Calculated properties

Calculations on LiPb2PtO6 in P21/c with r2SCAN yield a density of states at the Fermi level with spin-orbit coupling of 0.23 per eV per atom.
Calculations on Ti6CrSb2 in P-62m, No. 189 with r2SCAN yield a density of states at the Fermi level with spin-orbit coupling of 0.72 per eV per atom.
With r2SCAN+rVV10, we obtain for K2Ce2PuSe6 in C2/m, No. 12 a density of states at the Fermi level with spin-orbit coupling of 1.28 per eV per atom.
With r2SCAN, we obtain for BaGaSn3 in I4mm, No. 107 a density of states at the Fermi level with spin-orbit coupling of 0.37 per eV per atom.
Calculations on Y3Pt12Al in P4/mmm, No. 123 with r2SCAN yield a density of states at the Fermi level with spin-orbit coupling of 0.67 per eV per atom and an atomization energy per atom with SOC of 5.77 eV atom⁻¹.
Calculations on Rh2AgSn in Fm-3m with r2SCAN yield a density of states at the Fermi level with spin-orbit coupling of 0.40 per eV per atom.
Calculations on MoPt2Ag in P4/mmm, No. 123 with r2SCAN yield a density of states at the Fermi level with spin-orbit coupling of 0.56 per eV per atom.
Calculations on Ta4Nb4V in I4/mmm, No. 139 with r2SCAN yield a density of states at the Fermi level with spin-orbit coupling of 1.11 per eV per atom and an atomization energy per atom with SOC of 6.68 eV atom⁻¹.